1. ordered Sn$_{0.5}$Ge$_{3.5}$C [I$\bar{4}$m2, #119], (100) face, d$_{slab}$ = 7.4 Å: PBEsol electron work function 4.61 eV
2. SrMgAu [Pnma], (010) surface, 6.7 Å film: PBEsol electron work function 3.12 eV